Calculated properties

Within RPBE ΔSCF on r2SCAN+rVV10 geometries, a Cl atom (in Cl4Ta; bonded to Ta) of the adsorbed product of the step TaCl5 → TaCl4* + Cl* on bare Cu(111) (coverage 1.14 per nm²) (remark: its lab check passed, but had no case like this; the product may have lower forms) is found to have a Cl 2p3/2 core-level binding energy relative to E_F (calibrated against one experimental peak) of 198.70 eV.
Within rev-vdW-DF2, Al(CH3)3* → Al(CH3)2* + CH3* over IrAl(110) terminated by Al and Ir, Cl precoverage 7.8 nm⁻² (A = 1.02 nm²) (remark: this method puts whole depositions too far uphill; the layer rearranges into a higher form than its reference, and a lower one may exist; it may split as it lands) is found to have a reaction energy with each species adsorbed separately of -0.03 eV.
Within RPBE, the Co monomer on Mo(110) with a quarter of the first-layer atoms replaced by Bi (remark: not checked against measurements; the adatom is metastable, as it's lower once it enters or rearranges the surface; functionals disagree on its spin; the added element's arrangement is assumed) is found to have a lowest hopping diffusion barrier of 1.087 eV.
The reaction Ta-N + H2 → Ta-H + H-N of one molecule with one Ta-N bond in glassy Ta3N5 (one typical bond, r = 2.18 Å, θ(Ta–N–Ta) = 92°/95° to it, nearest neighbors of attacked Ta: 6 N, of leaving N: 3 Ta) was studied in PBE0-D3(BJ) on r2SCAN+rVV10 geometries (remark: the same calculation in r2SCAN+rVV10 missed its lab check on reaction energies; a learned potential made the glass; other bonds change too; the search is unsure in glasses with a metal; the attacked bond doesn't fully break), where its energy of the product minus that of the free molecule plus the empty glass equals 0.37 eV.
Within DD-PBE0 on HSE06 geometries, an O-on-P substitution complexed with a N-on-P substitution (O_P–N_P) in GaP (charge 0, spin 1/2, about Cs symmetry, nucleus: P with 4 Ga at 2.35 to 2.43 Å, 2.43 Å from the atom with the most spin, mean of 2 alike) (remark: the isotropic part lacks core polarization) is found to have an isotropic component of the phosphorus-31 hyperfine tensor of 132 MHz and a ³¹P dipolar HFC A_dip (A∥ = A_iso + 2A_dip) of 20.7 MHz.
Within a mean-field microkinetic model on RPBE//rev-vdW-DF2 (worse than guessing on published processes), thermal ALD of Ni on Ni(111) from Ni(EtCp)2, then O2, then NH3 (doses: 10 Pa for 2 s then 100 Pa for 10 s then 100 Pa for 10 s, with 5 s purges) (remark: this model missed its lab check; the model has no sink for the precursor's carbon, so any that stays limits growth; saturation is unsure, as dense layers rebuild the surface; no growth of Ni; that may be false, as this functional puts deposition too far uphill) is found to have a net Ni GPC at 300 °C of 0.00 atoms/nm² and a net Ni GPC at 400 °C of 0.00 atoms/nm².
Within HSE06 ΔSCF, an O atom (bonded to 2 Si at 1.58 to 1.61 Å with an angle of 147°; 3.0 Å from the defect's centre; 2.6 Å into the amorphous Si2N2O from the interface) at a Si dangling bond (backed by two N and one O) with added F (charge 0; 3.2 Å into the amorphous Si2N2O from the interface) in a stack of Si2N2O on Si(001) (remark: atoms' shifts narrowly missed their lab check; one small model of the interface) is found to have an E_B(O 1s, with defect) − E_B(O 1s, same atom without defect) of -0.20 eV.
Within HSE06, an interstitial H atom near the interface of a HfO2 layer on Si(001) (0.1 Å into the amorphous HfO2 from interface 2, the lower (001) face of Si against HfO2, bonded to 2 Si at charge +1, bonded to 1 Si at charge -1) (remark: one site in one model; its rebonding leaves an atom further out short of a bond) is found to have a net spin magnetic moment in charge state 0 of 1 μB, a shortest bond distance from the H atom, to a neighbouring Si, charge state 0 of 1.494 Å, a partial charge of the hydrogen atom from intrinsic atomic orbitals, charge state 0 of -0.09 e and a largest local magnetic moment by Hirshfeld analysis, on Si, charge state 0 of 0.43 μB.
P on the In site complexed with a Cd-on-In substitution (P_In–Cd_In) in InP (lowest-energy structure taken separately for each charge) was studied in HSE06, where its hydrostatic strain-induced shift in formation energy for charge state q = +1 at ΔV/V = -1.5%, with E_F at the valence band maximum equals -105 meV, its hydrostatic strain-induced shift in formation energy for charge state q = +1 at ΔV/V = +1.5%, with E_F at the valence band maximum equals 97 meV, its E_f(ε) − E_f(0) for charge state q = +1 with E_F at the VBM, biaxial strain ε = -2% in the (001) plane, most favorable orientation equals -75 meV, its E_f(ε) − E_f(0) for charge state q = +1 with E_F at the VBM, biaxial strain ε = +2% in the (001) plane, most favorable orientation equals 218 meV, its strain-induced shift in formation energy for the lowest-energy defect orientation, uniaxial stress along [110], -1% strain, q = +1, E_F = E_VBM equals 16 meV and its strain-induced shift in formation energy for the lowest-energy defect orientation, uniaxial stress along [110], +1% strain, q = +1, E_F = E_VBM equals 54 meV.
Al-terminated Ni2Al3(10-11) with an adsorbed Ni atom was studied in rev-vdW-DF2 (remark: this method missed its lab check; a site beneath the surface is lower), where its formation energy relative to Ni(s) equals -0.06 eV.
The band of the O-H stretch of OH bonded to three La (one mode per cell) at the reacting site after the step O-H* + O-HfCl3* → (O)2HfCl2* + HCl (earlier: HfCl4 binds at O-H and loses Cl as HCl) on hydroxyl-terminated hexagonal La2O3(0001) with a surface OH density of 10.0 nm⁻² (simulation cell of 1.2 nm²) was studied in PBEsol (remark: not checked against measurements; one of several forms of this termination; the product may have lower forms; rough, from few k-points), where its infrared band strength per cell, summed over the two in-plane axes equals 0.5 km/mol.
Within r2SCAN+rVV10, an O atom (bonded to H and C; donating an H bond to O) of intact adsorbed acetylacetone (enol) on bare diamond(100) with an (2×1) reconstruction of symmetric dimers (surface coverage 0.99 nm⁻²) (remark: at best metastable, as a reacted form is lower) is found to have an interatomic distance between bonded O and H atoms of 0.97 Å, an interatomic distance between bonded O and C atoms of 1.41 Å, a H···O hydrogen-bond length (as donor) of 1.78 Å and a height along the surface normal, measured from the adsorbate-free slab's topmost heavy atom of 2.6 Å.
Within r2SCAN+rVV10, a gain peak (mostly the antisymmetric C-H stretch of CH3 bonded to C; the higher in wavenumber of 2 such) in the infrared difference spectrum (after less before, reacting groups only, field normal to the surface, 20 cm-1 line width) of the step ZnEt2 → ZnEt* + Et* on bare iridium (111) substrate (simulation cell of 1.0 nm²) (remark: such values missed their lab check in r2SCAN+rVV10; noisy force constants; the product may have lower forms) is found to have an ω_harm of 3043 cm⁻¹.
Within r2SCAN+rVV10, Li/Hf co-substituted wurtzite GaN with cation-site fractions of 8.33% Li and 16.7% Hf (zero external stress, single Ga36Hf8Li4N48 SQS cell, concerted ferroelectric switching via layered hexagonal geometry) (remark: not checked against measurements) is found to have a ferroelectric switching barrier of 263.4 meV per formula unit, a relative energy of the reversed state (initial state = 0, dopants not redistributed) of 2.6 meV per formula unit and a half the switched polarization along c of 123.7 μC cm⁻².
Within r2SCAN+rVV10, the etch step (*Si)3SiCl + H2O(g) → (*Si)3Si(OH) + HCl(g) (H2O replacing Cl) on Si(111) with a single chlorine atom chemisorbed on each first-layer silicon atom (in-plane cell area of 1.15 nm²) (remark: not checked against measurements) is found to have an energy of adsorption before reaction (negative = favourable) of -0.14 eV, an E(separated products) − E(separated reactants) of 0.10 eV, an energy of reaction from infinitely separated reactants to surface-bound products prior to desorption of -0.17 eV and an E_des of the gaseous product of 0.26 eV.
A C-on-O substitution complexed with a Be-on-Ga substitution (C_O–Be_Ga) in β-Ga2O3 (C2/m, no. 12) (charge 0, spin 1/2, on the Ga site with 4 O at a mean 1.84 Å and the O site with 3 Ga at a mean 1.87 Å, about C1 symmetry, nucleus: C with 1 O at 1.47 Å and 2 Ga at 1.96 to 1.99 Å, part of the defect and with the most spin) was studied in PBEsol on HSE06 geometries (remark: this charge is never the stable one), where its A_iso(¹³C) equals 92.4 MHz, its b(¹³C) (where A∥ = a + 2b) equals 65.3 MHz and its N↑ − N↓ in the atom's Voronoi cell equals 0.671 electrons.
the product complex of the gas-phase protolysis RhCp(CO)2 + PH3 → Rh(PH2)(CO)2 + CpH (S = 0) was studied in ωB97X-D3(BJ), where its S_rel (298 K, 1 bar, separated reactants as zero) equals -163.9 J/(mol K) and its Hirshfeld partial charge summed over the first reactant's atoms equals 0.18 e.
Within HSE06 on r2SCAN geometries, MgZnO2 (Pmc2₁) with 6.25% Sb substitution for Zn (1.3×10²¹ cm⁻³) (ordered-alloy crystal, periodically repeated neutral dopant, fixed undoped r2SCAN cell, mirror-only (m) site, no spin–orbit coupling) (remark: not checked against measurements; another form is close in energy, and other methods may prefer it) is found to have an E_F relative to the CB edge (undoped host, rigid bands, equal number of added electrons) of 1.103 eV and a DOS(E_F) of the pristine host under equivalent rigid-band electron doping of 2.2e+21 per eV per cm³.
Within r2SCAN+rVV10, a single Ni adatom on Ag(110) (remark: the adatom is metastable, as it's lower once it enters or rearranges the surface) is found to have a closest Ag separation at the energetically most favourable adsorption site of 2.49 Å, a vertical distance above the outermost atom of the clean surface, at the minimum-energy site of 0.98 Å, an atoms-in-molecules (AIM) charge at the lowest-energy site of 0.11 e and an absolute Hirshfeld spin moment of the adatom at its most stable site of 1.03 μB.
Mn on Li's site in ferroelectric LiNbO3 (R3c) was studied in DD-RSH-CAM (remark: less sure for a partly filled d or f shell; a charge may not be stable; the carriers may be the host's own; this method missed its lab check), where its (5+/4+) transition level above the valence band equals 1.40 eV, its (5+/4+) transition level below the conduction band equals 4.79 eV, its (4+/3+) transition level above the valence band equals 1.47 eV and its (4+/3+) transition level below the conduction band equals 4.73 eV.
an O vacancy with added H near the interface of monoclinic HfO2(001) on amorphous SiO2 (1.5 Å into the monoclinic HfO2 from interface 1) was studied in r2SCAN (remark: one site in one model; the passivant doesn't stay bonded at the defect; the defect moves or rebonds away from this site; its depth differs with its charge; the same calculation in HSE06 missed its lab check), where its trap level E_t(+3/+1) above E_V of monoclinic HfO2 equals 2.30 eV.
A surface Zn atom (bonded to 3 O, and to Cl of the adsorbate; level with the adsorbate-free surface's top heavy atom; one of 2 alike) beside intact adsorbed HfCl4 on bare wurtzite ZnO(10-10) (coverage 0.75 per nm²) was studied in HSE06 ΔSCF on r2SCAN+rVV10 geometries (remark: its lab check passed, but had no case like this), where its XPS chemical shift of Zn 2p3/2 from the substrate component equals 0.36 eV.
the reaction Cu(hfac)(cod)* → Cu(cod)* + hfac* on Al-terminated θ-CuAl2(001) precovered with 13.7 H per nm² (1.83 nm² cell, cod: 1,5-cyclooctadiene, hfac: hexafluoroacetylacetonate) was studied in harmonic transition-state theory on rev-vdW-DF2 (remark: this method missed its lab check on clean surfaces' barriers; the surface itself rearranges; the layer rearranges into a higher form than its reference, and a lower one may exist; an adsorbed state may be short-lived; it may split as it lands; the barrier may be too high, as the path starts above the reactants' lowest state; the saddle has no imaginary mode on a rigid slab; may include a further rebuilding of the surface; may be too fast, as any rise to the separated fragments isn't counted), where its log10 of the forward rate constant in s⁻¹ at 200 °C equals 6.3, its log10 of the forward rate constant in s⁻¹ at 300 °C equals 7.3 and its log10 of the forward rate constant in s⁻¹ at 400 °C equals 8.0.
Within r2SCAN with HSE06 band edges, a C-on-Zn substitution (C_Zn) in orthorhombic ZnMgO2 (Pmc21, no. 26) (alloy with an ordered atomic arrangement) (remark: a further charge may be stable; a charge may not be stable) is found to have a q_max (stable charge states) of 2 e and a lowest charge state that is stable of 0.00 e.